K3La2CeSe6 in C2/m | r²SCAN+rVV10 | electron density of states mass: 9.7 m_e | effective density of conduction states at 300 K: 7.6e+20 per cm³ | distance to the next conduction band of its spin: 0.00 eV | distance to the conduction bottom of the other spin: 0.05 eV | hole density of states mass: 20 m_e | effective density of valence states at 300 K: 2.2e+21 per cm³
Tl₅Se₂I in I4/mcm | r²SCAN+rVV10 | electron density of states mass: 0.55 m_e | effective density of conduction states at 300 K: 1e+19 per cm³ | distance to the next conduction band: 0.03 eV | hole mass: 0.36 m_e | hole density of states mass: 0.50 m_e | effective density of valence states at 300 K: 8.8e+18 per cm³
C₁₃H₁₃BrN₂O₂ in P2₁ | r²SCAN+rVV10 | electron density of states mass: 8.0 m_e | effective density of conduction states at 300 K: 5.7e+20 per cm³ | distance to the next conduction band: 0.00 eV | hole mass: 14 m_e | hole density of states mass: 7.3 m_e | effective density of valence states at 300 K: 5e+20 per cm³
KNa₄CuO₂Te in P4/mmm | r2SCAN meta-GGA | electron density of states mass: 0.91 m_e | effective density of conduction states at 300 K: 2.2e+19 per cm³ | distance to the next conduction band: 1.76 eV | hole mass: 3.0 m_e | hole density of states mass: 4.0 m_e | effective density of valence states at 300 K: 2e+20 per cm³
BSeF in C2/m | r²SCAN+rVV10 | electron density of states mass: 1.2 m_e | effective density of conduction states at 300 K: 3.2e+19 per cm³ | distance to the next conduction band: 2.64 eV | hole mass: 0.46 m_e | hole density of states mass: 1.6 m_e | effective density of valence states at 300 K: 5.2e+19 per cm³
FrB₃H₈ in Cmcm | r²SCAN+rVV10 | electron density of states mass: 1.3 m_e | effective density of conduction states at 300 K: 3.7e+19 per cm³ | distance to the next conduction band: 0.14 eV | hole mass: 3.1 m_e | hole density of states mass: 10 m_e | effective density of valence states at 300 K: 8.5e+20 per cm³
LiBaZr₂F₁₁ (lithium barium zirconium fluoride) in I4/m | r2SCAN meta-GGA | electron density of states mass: 27 m_e | effective density of conduction states at 300 K: 3.6e+21 per cm³ | distance to the next conduction band: 0.00 eV | hole mass: 9.1 m_e | hole density of states mass: 11 m_e | effective density of valence states at 300 K: 9.4e+20 per cm³
CsK₂LiH₄ (cesium potassium lithium hydride) in Cmcm | r2SCAN meta-GGA | electron density of states mass: 0.72 m_e | effective density of conduction states at 300 K: 1.5e+19 per cm³ | distance to the next conduction band: 0.26 eV | hole mass: 3.6 m_e | hole density of states mass: 6.3 m_e | effective density of valence states at 300 K: 4e+20 per cm³
Cs₂Sc₂ZrSe₆ (cesium scandium zirconium selenide) in C2/m | r²SCAN+rVV10 | electron density of states mass: 1.4 m_e | effective density of conduction states at 300 K: 4.4e+19 per cm³ | distance to the next conduction band: 0.30 eV | hole mass: 0.57 m_e | hole density of states mass: 1.6 m_e | effective density of valence states at 300 K: 5.1e+19 per cm³
SrHfF₆ (strontium hafnium fluoride) in Fm-3m | r2SCAN meta-GGA | electron density of states mass: 0.66 m_e | effective density of conduction states at 300 K: 1.4e+19 per cm³ | distance to the next conduction band: 0.49 eV | hole mass: 8.1 m_e | hole density of states mass: 26 m_e | effective density of valence states at 300 K: 3.3e+21 per cm³
Ba₂ScHO₃ in I4mm | r2SCAN meta-GGA | electron density of states mass: 0.69 m_e | effective density of conduction states at 300 K: 1.4e+19 per cm³ | distance to the next conduction band: 0.35 eV | hole mass: 2.7 m_e | hole density of states mass: 9.9 m_e | effective density of valence states at 300 K: 7.8e+20 per cm³
BiScTe₃ (bismuth scandium telluride) in R3m | r²SCAN+rVV10 | electron density of states mass: 3.1 m_e | effective density of conduction states at 300 K: 1.4e+20 per cm³ | distance to the next conduction band: 0.42 eV | hole mass: 0.49 m_e | hole density of states mass: 0.61 m_e | effective density of valence states at 300 K: 1.2e+19 per cm³